First-principles data

When pyrite-type MnS₂ is calculated with r²SCAN, the energy of cohesion is 3.76 eV atom⁻¹.
When wurtzite-derived Zn₂PN₃ is calculated with r²SCAN, the energy of cohesion is 3.98 eV atom⁻¹.
When monoclinic BiMnO₃ [C2/c] is calculated with r2SCAN+rVV10, the energy of cohesion is 4.66 eV atom⁻¹.
We ran r2SCAN+rVV10 on YGa [Cmcm] and found that its energy of cohesion is 4.46 eV atom⁻¹.
When ZnWO₄ [P2/c] is calculated with r2SCAN+rVV10, the energy of cohesion is 5.76 eV atom⁻¹.
We ran r2SCAN+rVV10 on Ca2AlTaO6 [P21/c] and found that its energy of cohesion is 6.79 eV atom⁻¹.
We ran r2SCAN+rVV10 on CsGeB₃O₇ [Pna2₁] and found that its energy of cohesion is 6.08 eV atom⁻¹.
We ran r2SCAN+rVV10 on Hf₃Ge₂ [P4/mbm] and found that its energy of cohesion is 6.43 eV atom⁻¹.
We ran r2SCAN+rVV10 on Th₃N₄ [R3̄m] and found that its energy of cohesion is 7.36 eV atom⁻¹.
We ran r²SCAN on eta-AuSn₄ [Ccce] and found that its energy of cohesion is 3.27 eV atom⁻¹.
When TlAgSe₂ [P3̄1m] is calculated with r²SCAN, the energy of cohesion is 2.46 eV atom⁻¹.
We ran r²SCAN on cubic double perovskite Ba₂MgWO₆ and found that its energy of cohesion is 6.09 eV atom⁻¹.
When BaLa₂In₂Se₇ [Pbam] is calculated with r²SCAN, the energy of cohesion is 4.42 eV atom⁻¹.
We ran r2SCAN+rVV10 on CrCl2 [Pnnm] and found that its energy of cohesion is 3.57 eV atom⁻¹. In the lab, CrCl2 (Pnnm) shows a cohesive energy of 3.58 eV per atom (heats of formation).
We ran diffusion Monte Carlo on B1 RbH (geometry from r2SCAN plus rVV10 nonlocal correlation) and found that its energy of cohesion is 1.84 eV atom⁻¹. Experimentally, it has a cohesive energy of 82.8 kcal/mol (298 K).
We ran r²SCAN on double perovskite Cs₂TlAgBr₆ and found that its energy of cohesion is 2.64 eV atom⁻¹.
We ran r²SCAN on hcp Gd [P63/mmc] and found that its energy of cohesion is 4.02 eV atom⁻¹. In experiments on it, the cohesive energy is 4.12 eV per atom (heat of atomization).
When pyrochlore Y₂Ti₂O₇ is calculated with r²SCAN, the energy of cohesion is 7.05 eV atom⁻¹.
When AgI [F4̄3m] is calculated with r2SCAN+rVV10, the energy of cohesion is 2.56 eV atom⁻¹. As measured, AgI (phase not stated) has a cohesive energy of 108.3 kcal/mol (experimental atomization energy per formula unit).
When chalcopyrite-type ZnSnSb₂ is calculated with r²SCAN, the energy of cohesion is 2.57 eV atom⁻¹.
We ran r²SCAN on Cr₃B₄ [Immm] and found that its energy of cohesion is 5.41 eV atom⁻¹.
When marcasite-type OsP₂ is calculated with r2SCAN+rVV10, the energy of cohesion is 5.84 eV atom⁻¹.
When cubic Laves phase YRh₂ is calculated with r2SCAN+rVV10, the energy of cohesion is 6.09 eV atom⁻¹.
When inverse Heusler Fe2CoSi [F-43m] is calculated with r²SCAN, the energy of cohesion is 4.99 eV atom⁻¹.